Within r2SCAN+rVV10, a shorted thin-film capacitor of wurtzite-structured Al<sub>0.86</sub>B<sub>0.14</sub>N(0001) with Nb-terminated NbN(111) as top and bottom electrodes (8 cation planes, ordered alloy, rarer cation in zigzag chains, NbN (rock salt) strained to fit, one domain, plane index increasing along P from the interface it points away from) (remark: not checked against measurements; an electrode reconstructed; an interface reacted) is found to have an out-of-plane polar cation–anion displacement in cation layer 1 of 0.63 Å, an out-of-plane polar cation–anion displacement in cation layer 2 of 0.56 Å, an out-of-plane polar cation–anion displacement in cation layer 3 of 0.56 Å, an out-of-plane polar cation–anion displacement in cation layer 4 of 0.56 Å, an out-of-plane polar cation–anion displacement in cation layer 5 of 0.57 Å and an out-of-plane polar cation–anion displacement in cation layer 6 of 0.57 Å.
Within r2SCAN+rVV10, (0001)-oriented wurtzite Al<sub>0.86</sub>Sc<sub>0.14</sub>N between shorted (111)-oriented nickel electrodes (t = 8 cation layers, ordered zigzag chains of minority cations, fcc Ni strained to film, monodomain, abrupt interfaces, layers numbered along +P) (remark: not checked against measurements) is found to have an out-of-plane polar cation–anion displacement in cation layer 1 of 0.55 Å, an out-of-plane polar cation–anion displacement in cation layer 2 of 0.56 Å, an out-of-plane polar cation–anion displacement in cation layer 3 of 0.56 Å, an out-of-plane polar cation–anion displacement in cation layer 4 of 0.56 Å, an out-of-plane polar cation–anion displacement in cation layer 5 of 0.56 Å and an out-of-plane polar cation–anion displacement in cation layer 6 of 0.56 Å.
Within r2SCAN+rVV10, (0001)-oriented wurtzite AlN between shorted (111)-oriented platinum electrodes (8 cation planes thick, fcc Pt strained to fit the film, abrupt single-domain model, with 2/3 N added for each outermost cation at its top interface, polarized away from the top interface, planes counted from the interface that the polarization points away from) (remark: not checked against measurements; an electrode reconstructed) is found to have an out-of-plane polar cation–anion displacement in cation layer 1 of 0.58 Å, an out-of-plane polar cation–anion displacement in cation layer 2 of 0.58 Å, an out-of-plane polar cation–anion displacement in cation layer 3 of 0.58 Å, an out-of-plane polar cation–anion displacement in cation layer 4 of 0.58 Å, an out-of-plane polar cation–anion displacement in cation layer 5 of 0.58 Å and an out-of-plane polar cation–anion displacement in cation layer 6 of 0.58 Å.